Computed values

monoclinic Co₅CuLi₄O₁₂ (C2/m) was studied in r2SCAN+U, where its ΔEf equals -1.4 eV per atom.
trigonal NpKGeBr₆ (P3̄1c) was studied in r2SCAN+rVV10, where its ΔEf equals -1.5 eV per atom.
AgSn (P63/mmc) was studied in r²SCAN, where its ΔEf equals 0.1 eV per atom.
Within r²SCAN, monoclinic PdBaSi (P2₁/c) is found to have a ΔEf of -0.8 eV per atom.
Within r²SCAN, orthorhombic W₂Sc₅C₇ (Cmmm) is found to have a ΔEf of -0.6 eV per atom.
Within r²SCAN, In5GaF8 (I-4) is found to have a ΔEf of -2.1 eV per atom.
orthorhombic Rh₅Ti (Cmmm) was studied in r²SCAN, where its ΔEf equals -0.4 eV per atom.
orthorhombic PdTiGe (Pnma) was studied in r²SCAN, where its ΔEf equals -0.7 eV per atom.
tetragonal AlPd₆V (P4/mmm) was studied in r²SCAN, where its ΔEf equals -0.5 eV per atom.
Within r²SCAN, trigonal ThKCsF₆ (P3̄1c) is found to have a ΔEf of -3.8 eV per atom.
monoclinic BiCa₃P (C2/c) was studied in r2SCAN+rVV10, where its ΔEf equals -1.2 eV per atom.
tetragonal Al₆GaAg (P4/mmm) was studied in r²SCAN, where its ΔEf equals 0.1 eV per atom.
tetragonal CuPtPd (I4mm) was studied in r²SCAN, where its ΔEf equals -0.1 eV per atom.
dhcp Al (P6₃/mmc) was studied in r²SCAN, where its ΔEf equals 0.0 eV per atom.
Within r²SCAN, PbTiV2O8 (Cc) is found to have a ΔEf of -2.6 eV per atom.
C30H30N8O6 (P-1) was studied in r2SCAN+rVV10, where its ΔEf equals -0.2 eV per atom.
orthorhombic Ga₂Rh₃Cr (Cmmm) was studied in r²SCAN, where its ΔEf equals -0.6 eV per atom.
Within r²SCAN, Zr3Ru2IrGa3 (P-62m) is found to have a ΔEf of -0.7 eV per atom.
Within r²SCAN, cubic CuPtPdMn (F4̄3m) is found to have a ΔEf of -0.4 eV per atom.
Within r2SCAN+rVV10, orthorhombic Ce₂TlS₆ (Immm) is found to have a ΔEf of -1.5 eV per atom.
cubic RuCoMnGe (F4̄3m) was studied in r²SCAN, where its ΔEf equals -0.3 eV per atom.
Within r2SCAN+rVV10, tetragonal PdCdCs₂Cl₆ (I4/mmm) is found to have a ΔEf of -1.6 eV per atom.
Within r2SCAN+rVV10, monoclinic La₃CSe₂ (C2/c) is found to have a ΔEf of -1.6 eV per atom.
orthorhombic GaCa₂Sr (Cmcm) was studied in r²SCAN, where its ΔEf equals -0.3 eV per atom.